DFT results

- orthorhombic cobalt silicide (Co2Si) (Pnma, no. 62), anti-site disordering, long-range order parameter 0.91, where 1 is ordered and 0 random, begun with parallel moments, atoms at rest, averaged over directions: PBEsol + Kubo-Greenwood (remark: not checked against measurements; may be somewhat high, as the method gives the perfect crystal a resistivity too; unreliable and perhaps mostly an artifact, as the method gives even the perfect crystal a sizable resistivity; the host has few or slow carriers, so it may be off severalfold; any ferromagnetism of this host is weak, and may not be real) single-spin-channel residual resistivity ρ0 (spin parallel to the initial magnetisation) 190 μΩ-cm, residual resistivity ρ_↓ of the spin channel antiparallel to the initial magnetic moments 410 μΩ-cm
- hexagonal La2O3 (P-3m1), Hf on La's site next to Y on La's site, in its lowest form at each charge: HSE06 hybrid DFT (remark: not checked against measurements) acceptor level (0/−) above Ev 4.89 eV, ∂(ε(0/-1) − E_VBM)/∂P 24 meV/GPa, pressure coefficient of the depth of the (0/-1) charge transition level below the conduction band edge -18 meV/GPa